Computed values

crystal  space group  observed  theory  remark  result
Fe₄CoAl₂  R3̄m, #166  -  r²SCAN  -  rigidity modulus 79.9 GPa; Young's modulus 205 GPa; lateral contraction ratio ν 0.28; mass per unit volume 6.66 g cm⁻³; B 156 GPa; universal elastic anisotropy (A_U) 1.7
YPt₉Ga₂  P4/mmm, #123  -  r²SCAN  -  elastic constant C11 282 GPa; elastic constant C12 183 GPa; elastic constant C13 183 GPa; elastic constant C33 294 GPa; elastic constant C44 88.0 GPa; elastic constant C66 79.7 GPa
Hf₆Si₂B  P6̄2m, #189  -  r²SCAN  -  bare conduction-electron plasma energy E_p 3.18 eV; minimum unscreened plasma energy over polarizations 2.13 eV; lowest plasmon energy 18.44 eV; solar absorptance at zero transmittance 46 %; light transmittance τ_v of a 10 nm layer 18 %; bandwidth of hyperbolic dispersion 0.00 eV
Fr₄HfSe₄  I4̄2m, #121  -  r2SCAN+rVV10  -  V_zz(Fr) 12.2 ×10²¹ V/m²; asymmetry parameter η of the Fr EFG tensor 0.18; V_zz(Hf) -1.18 ×10²¹ V/m²; asymmetry parameter η of the Hf EFG tensor 0.00; magnitude of C_Q(Hf) 96.4 MHz; Hf NQR frequency ν_NQR (highest line) 20.6 MHz
Sc₄HfAl₃  P4/mmm, #123  -  r²SCAN  -  reflectivity (450 nm) 52 %; reflectivity (550 nm) 53 %; reflectivity (633 nm) 59 %; reflectivity (650 nm) 59 %
TaNb₄Pt  P2₁/m, #11  -  r²SCAN  -  real permittivity ε′ at 633 nm -11; imaginary permittivity ε″ at 633 nm 28
Zr₂NiRh  P2₁/m, #11  -  r²SCAN  -  mean Bader effective charge Q_B of Zr 1.52 e; mean Bader effective charge Q_B of Ni -1.25 e; mean Bader effective charge Q_B of Rh -1.79 e
Rb₃Np(PO₄)₂  P3̄m1, #164  -  r2SCAN+U  -  theoretical band gap 2.70 eV
Pt₂PdIn  I4̄m2, #119  -  r²SCAN  metallic, and in good metals electrons carry most of the heat  K/μ 3.63; P-wave velocity V_P 4.13 km s⁻¹; v_t 1.85 km s⁻¹; mean sound speed 2.09 km s⁻¹; Debye temperature (Θ_D) 246 K; theoretical minimum κ_L 0.68 W/m-K
CaPd₂Au  P4/mmm, #123  -  r²SCAN  -  magnitude of C_Q(Pd) 142 MHz; Pd NQR frequency ν_NQR (highest line) 42.5 MHz
Zr₃Cr₂Ga₆  Pmmn, #59  -  r²SCAN  -  Cr–Ga nearest-neighbor distance 2.58 angstrom; closest Ga–Ga contact distance 2.59 angstrom; Zr–Ga nearest-neighbor distance 2.74 angstrom
BaFe2F7  P-1  -  r2SCAN+U  -  occupation n_5p per Ba atom 6.0; mean energy of the filled barium 5p states measured from the valence band edge -12.10 eV; occupation n_3d per Fe atom 5.8; mean energy of the filled iron 3d states measured from the valence band edge -5.64 eV; occupation n_2p per F atom 5.7; mean energy of the filled fluorine 2p states measured from the valence band edge -5.32 eV
Rh₂Zn₂Si  P4/mbm, #127  -  r²SCAN  -  real permittivity ε′ at 633 nm 9.0; imaginary permittivity ε″ at 633 nm 12
La₄YSe₅  I4/m, #87  -  r2SCAN+rVV10  -  average volume per atom 27.2 Å³/atom
Y5Al3  I4/mcm  -  r²SCAN  -  closest Al–Al contact distance 2.91 angstrom; closest Y–Y contact distance 2.91 angstrom; Y–Al nearest-neighbor distance 3.09 angstrom
Sr₂Pt₇  R3̄m, #166  -  r²SCAN  -  occupation n_5d per Pt atom 9.1; normalized first moment of the occupied Pt 5d projected density of states about E_F -3.12 eV
SrGaSnH  P3m1  -  r²SCAN  -  mean Bader effective charge Q_B of Sr 1.44 e; mean Bader effective charge Q_B of Ga -0.03 e; mean Bader effective charge Q_B of Sn -0.81 e; mean Bader effective charge Q_B of H -0.59 e
NaYCoWO₆  P2₁, #4  -  r2SCAN+U  -  rigidity modulus 65.9 GPa; Young's modulus 172 GPa; lateral contraction ratio ν 0.30; mass per unit volume 6.50 g cm⁻³; B 144 GPa; universal elastic anisotropy (A_U) 0.04
Na4LiCe3Se8  R-3m  -  r2SCAN+rVV10  -  V_zz(Li) 0.02 ×10²¹ V/m²
PtSn₃S₈  R3̄m, #166  -  r2SCAN+rVV10  -  mean Bader effective charge Q_B of Pt 0.57 e; mean Bader effective charge Q_B of Sn 1.67 e; mean Bader effective charge Q_B of S -0.70 e
Mg₃Ag₇Zn₂  I4/mmm, #139  -  r²SCAN  -  ratio of absorption cross-section to particle volume for a small sphere suspended in water at wavelengths of 400 to 700 nm 19 μm²/μm³; ratio of absorption cross-section to particle volume for a small sphere suspended in water at wavelengths of 700 to 1350 nm 0.86 μm²/μm³
BaCrF5  P212121  Néel temperature = 3.4 K (orthorhombic)  r2SCAN+U  -  T_N 1.5 K; mean-field ordering temperature 4.0 K; asymptotic Curie temperature -4.0 K; energy width of the spin-wave spectrum 0.73 meV; maximum magnon velocity v_max 0.25 km s⁻¹; slowest spin-wave velocity v_sw 0.05 km s⁻¹
Cs₃Na(O₂)₄  I4̄2m, #121  -  r²SCAN  -  avg. Bader vol. (Cs) 36.0 Å^3; avg. Bader vol. (Na) 8.9 Å^3; avg. Bader vol. (O) 17.4 Å^3
Y4ScS7  Cm  -  r²SCAN  -  occupation n_4d per Y atom 1.8; occupation n_3d per Sc atom 1.7; occupation n_3p per S atom 4.8; normalized first moment of the occupied S 3p projected density of states about E_F -4.40 eV
K₂BaCeO₄  P2/m, #10  -  r²SCAN  -  heat of formation -2.64 eV/atom
Mn2NiN  P63/mmc  -  r²SCAN  -  L* value 78; colour parameter a* 2; b* 4; C*_ab 5
Rb2NpIr3O12  R-3m  -  r²SCAN  -  volume magnetization μ_0M 0.021 T; Fermi-level spin polarization 10 %
Rb₂LiTaTe₄  Fddd, #70  -  r2SCAN+rVV10  -  V_zz(Rb) -2.34 ×10²¹ V/m²; asymmetry parameter η of the Rb EFG tensor 0.97; magnitude of C_Q(Rb) 7.57 MHz; Rb NQR frequency ν_NQR (highest line) 4.34 MHz; V_zz(Li) -0.06 ×10²¹ V/m²; asymmetry parameter η of the Li EFG tensor 0.28
LaSc2Zr  Pmmm  -  r²SCAN  -  mean Bader effective charge Q_B of La 0.17 e; mean Bader effective charge Q_B of Sc 0.59 e; mean Bader effective charge Q_B of Zr -1.35 e
AgZnRuF6  P-31c  -  r²SCAN  -  slope of E_g versus pressure -23.3 meV/GPa; theoretical dE_g/d ln V 1.15 eV; theoretical direct band gap deformation potential ∂E_g,dir/∂ln V 1.15 eV; relative change in magnetic moment per unit volumetric strain, (dM/M)/(dV/V) 0.09; B 49.4 GPa
gamma-FeO₂H  Cmcm, #63  -  r2SCAN+U  -  electron effective mass along a 1.2 m_e; electron effective mass along [010] 14 m_e
Sr₃PdGa₂  Pnma, #62  -  r²SCAN  -  avg. Bader vol. (Sr) 23.7 Å^3; avg. Bader vol. (Pd) 31.4 Å^3; avg. Bader vol. (Ga) 41.3 Å^3